Simulation summary

Within rev-vdW-DF2//r²SCAN+rVV10, the reaction Hf(NMe2)4 → HfC8H24N4(H)* (in which the surface's O-H bond parts, with what it took from the surface in brackets; Hf(NMe2)4 = tetrakis(dimethylamido)hafnium) at a full inhibitor layer of 1-hexyne (bound by BuCCH + OH* → C6H9* + H2O; 5.0 per nm²) on amorphous HfO₂ film surface with an areal OH density of 6.7/nm² (slab cell with a surface area of 1.19 nm²) (remark: not checked against measurements; a product has no bond to the surface, and might desorb; one patch of a glass that a learned potential made; the inhibitors move aside, over an unknown barrier) is found to have a reaction energy to the adsorbed products, relative to the separated reactants of 2.15 eV.
Within transition-state theory on r²SCAN+rVV10, tricarbonyl(1,3-cyclohexadiene)ruthenium adsorbed on a full inhibitor layer of acetylacetone (enol) (bound by Hacac → C5H7O2* + ½ H2; 2.7 per nm²) on clean Cu(111) (at a gas pressure of 10 Pa, in a 1.48 nm² simulation cell) (remark: not checked against measurements; the inhibitors move aside, over an unknown barrier; with estimated vibrations) is found to have a log10 θeq of the intact molecule at 250 °C, neglecting reactions of -11.6.